Calculated properties

1. tetragonal K$_4$ThMo$_4$O$_{16}$ (100) surface (I4$_1$/a), outermost layer O (out of MoO), subsurface K, O, Mo (out of MoO) and 2 O: r2SCAN meta-GGA energy of occupied surface states above the valence band maximum 0.18 eV, mean of the two principal surface stresses (tension positive) 0.4 N/m
2. rhombohedral CaAl$_2$As$_2$O$_7$ (10$\bar{1}$1) surface (R32), outermost layer a half-occupied layer of Ca, subsurface O: r2SCAN meta-GGA energy of occupied surface states above the valence band maximum 0.50 eV, lowest empty surface level below the bottom of the conduction band 1.04 eV, mean of the two principal surface stresses (tension positive) 2.3 N/m
3. rhombohedral Ba$_3$Y$_4$O$_9$ (10$\bar{1}$1) surface (R32), outermost layer O, subsurface O and Ba: r2SCAN meta-GGA energy of occupied surface states above the valence band maximum 0.18 eV, lowest empty surface level below the bottom of the conduction band 0.51 eV, mean of the two principal surface stresses (tension positive) 0.6 N/m
4. orthorhombic C$_{12}$H$_{12}$HoNaO$_{12}$ (110) surface (C222$_1$), outermost layer 2 H (out of H$_2$O), subsurface O (out of H$_2$O) and H: r²SCAN+rVV10 (remark: 4f levels left out) energy of occupied surface states above the valence band maximum 0.10 eV, mean of the two principal surface stresses (tension positive) 0.4 N/m
5. orthorhombic Sr$_4$FeSbO$_8$ (010) surface (Cmmm), outermost layer 2 O, subsurface 2 Sr: r²SCAN+U energy of occupied surface states above the valence band maximum 0.21 eV, mean of the two principal surface stresses (tension positive) 1.5 N/m
6. triclinic CeB$_2$O$_4$Cl (010) surface (P$\bar{1}$), outermost layer Cl, subsurface Ce, O and O: r²SCAN+U energy of occupied surface states above the valence band maximum 0.10 eV, mean of the two principal surface stresses (tension positive) -0.5 N/m
7. C8H4ClN2OTl (P21/c), (012) surface, ending in H over TlH2 and C: r²SCAN+rVV10 energy of occupied surface states above the valence band maximum 0.10 eV, lowest empty surface level below the bottom of the conduction band 0.18 eV, mean of the two principal surface stresses (tension positive) 0.0 N/m
8. trigonal AlSiSe$_3$ (10$\bar{1}$3) surface (P$\bar{3}$1m), outermost layer Se, subsurface Se, a half-occupied layer of Si, Se, Al, Se and Se: r²SCAN+rVV10 energy of occupied surface states above the valence band maximum 0.11 eV, mean of the two principal surface stresses (tension positive) 0.2 N/m
9. CrAlSbO6 (P4_2nm, tetragonal), (1 1 0) face, 3 O termination above Al2Cr2Sb2O6: r²SCAN+U energy of occupied surface states above the valence band maximum 0.20 eV, lowest empty surface level below the bottom of the conduction band 0.12 eV, mean of the two principal surface stresses (tension positive) 1.3 N/m
10. monoclinic C$_2$H$_4$LiO$_5$P (001) surface (P2$_1$/c), outermost layer H, subsurface LiO: r²SCAN+rVV10 energy of occupied surface states above the valence band maximum 0.11 eV, mean of the two principal surface stresses (tension positive) 0.7 N/m
11. Sr2NdSbO6 (P21/c), (10-1) surface, ending in O over O and O: r2SCAN meta-GGA (remark: 4f levels left out) energy of occupied surface states above the valence band maximum 0.36 eV, lowest empty surface level below the bottom of the conduction band 1.10 eV, mean of the two principal surface stresses (tension positive) 1.6 N/m
12. tetragonal Sr$_3$Ti$_2$O$_5$F$_4$ (100) surface (I4/mmm), outermost layer Sr$_3$Ti$_2$O$_5$F$_4$, subsurface Sr$_3$Ti$_2$O$_5$F$_4$: r2SCAN meta-GGA energy of occupied surface states above the valence band maximum 0.20 eV, mean of the two principal surface stresses (tension positive) 0.7 N/m